elimination of a neutral Cl atom from gaseous NFCl⁻ (a loosely bound anionic complex) to form NF⁻ was studied in ωB97M-V//ωB97X-D3(BJ) (remark: not checked against measurements; a ground state's spin is unsure), where its dissociation energy at 0 K equals 3.45 eV.

Within ωB97M-V//ωB97X-D3(BJ), the gas-phase dissociation WF2Cl4⁻ → WF2Cl3⁻ + Cl (remark: not checked against measurements; far from the other functionals) is found to have a dissociation energy at 0 K of 3.43 eV.